Calculated properties

[ωB97M-V//ωB97X-D3(BJ)] the gas-phase ion-pair formation e⁻ + GaF3(OMe2) → GaF3⁻ + Me2O⁺ + e⁻ (remark: not checked against measurements): thermochemical threshold Eth(0 K) = 9.17 eV
[r2SCAN+rVV10] α-AlF3(01-12) at its fivefold site, reaction Al* + 3 F* + N2H4(g) → Al vacancy + AlF3(N2H4)(g) at a top Al atom (originally bonded to 5 F), 1.92 nm² cell (remark: not checked against measurements): total reaction energy per atom removed = 3.77 eV
[PBEsol + Boltzmann transport with a constant mean free path] orthorhombic LuB₂C (Pbam, #55), r2SCAN-optimized geometry with lattice parameters c < a < b (remark: not checked against measurements): orbital MR (B ⊥ I, Bλ = 100 T nm, three-axis average) = 1.4 %, orbital MR (B ⊥ I, Bλ = 1000 T nm, three-axis average) = 33 %, longitudinal orbital magnetoresistance Δρ/ρ at Bℓ = 100 T nm, averaged over three axes = 0.69 %, longitudinal orbital magnetoresistance Δρ/ρ at Bℓ = 1000 T nm, averaged over three axes = 20 %
[HSE06 on r2SCAN geometries] glassy InGaZnO₄, Zn atom (with a share of the trapped electrons; neighbours O at 1.94, 2.03 and 2.13 Å; nearest metal Zn at 2.48 Å; 6.02 Å from the defect) at interstitial H (charge -1; as a hydroxyl; nearest metals Zn at 2.3 Å, In at 2.4 Å, Zn at 2.4 Å, Zn at 2.5 Å and Zn at 2.8 Å) (remark: such values missed their lab check; a learned potential made the glass; it may ionize in a larger cell; metals trap two of the electrons, and in HSE06 such forms are almost never as stable as charge +1; includes a lasting rearrangement of the glass): zinc-67 quadrupolar coupling C_Q = -22.6 MHz, η (EFG) = 0.65
[DFT (LDA)] polar o-phase of HfO₂ (Pca2₁), ε_biax = 0%, (111) film, monodomain, axes: 1 long, 3 along P (P = 0 in fluorite) (remark: not checked against measurements): piezoelectric tensor element e33 = -1.47 C/m², piezoelectric tensor element e31 = -1.27 C/m², piezoelectric tensor element e32 = -1.36 C/m², piezoelectric tensor element e15 = -0.16 C/m², piezoelectric tensor element e24 = 0.71 C/m²
[r2SCAN+rVV10//rev-vdW-DF2] the reaction RhCl(PF3)2* → Rh(PF3)2* + Cl* on Rh(111) precovered with 6.4 Cl per nm², 1.57 nm² cell (remark: the same calculation in rev-vdW-DF2 missed its lab check on clean surfaces' barriers; the slab's lower magnetic state isn't used): activation energy from the adsorbed reactant = 0.47 eV, coverage-induced shift of the transition-state energy from its clean-surface value, both relative to the gas phase = 1.99 eV
[transition-state theory on HSE06-D3(BJ)//r2SCAN+rVV10] Si(110) terminated with one H per outermost Si atom, etch step I(g) → I (on its neighbour Si), with the surface's Si-Si parted (the first reaction of I• near the Si-Si chain bond of (*Si)(*SiH)2SiI), simulation cell with a 1.25 nm² cross-section parallel to the surface (remark: this method missed its lab check on barriers; a barrierless path may exist; another bond may react more easily; semilocal DFT tends to lower or remove radicals' barriers): log10 of the rate constant (s⁻¹) from the adsorbed state at 25 °C = 8.3, log10 of the rate constant (s⁻¹) from the adsorbed state at 250 °C = 10.3, log10 of the rate constant (s⁻¹) from the adsorbed state at 600 °C = 11.3
[RPBE] Co (P63/mmc), Ni on Co's site at the basal ⟨a⟩ edge dislocation, Burgers vector 1/3⟨11-20⟩, line along ⟨1-100⟩, glide plane (0001), one defect per 8.7 Å of line: shortest interatomic distance to Ni in the bulk crystal = 2.5 Å, q_Löwdin(Ni), bulk = 0.23 e, Hirshfeld-projected atomic moment of nickel at a bulk site, away from the dislocation = 0.71 μ_B